Simulation summary

At the ωB97X-D3(BJ) level, the reactant complex of the gas-phase protolysis Ta(NH2)3Br2 + NH3 → Ta(NH2)4Br + HBr (singlet) shows a hydrogen–bromine distance for the bond that the reaction forms of 2.75 angstrom and a MBO of the H–Br bond that forms in the reaction of 0.00. At the ωB97X-D3(BJ) level, the transition state of the gas-phase protolysis MoO2Br2 + PH3 → MoO2(PH2)Br + HBr (singlet path) shows a length of the forming H–Br bond of 1.57 angstrom and a H–Br Mayer bond order (forming bond) of 0.64. According to ωB97X-D3(BJ), the transition state for the gas-phase protolysis reaction SiBr(OH)3 + H2O → Si(OH)4 + HBr (singlet path) has a length of the forming H–Br bond of 2.45 angstrom and a H–Br Mayer bond order (forming bond) of 0.06. According to ωB97X-D3(BJ), the transition state for the gas-phase addition reaction RuOF4 + HBr → Ru(OH)BrF4 (triplet path) (remark: spin-contaminated) has a length of the breaking H–Br bond of 1.58 angstrom, a Mayer bond index of the breaking H···Br bond of 0.65, a length of the forming Ru–Br bond of 2.57 angstrom, a Ru–Br Mayer bond order (forming bond) of 0.71, a length of the forming H–O bond of 1.43 angstrom and a H–O Mayer bond order (forming bond) of 0.25.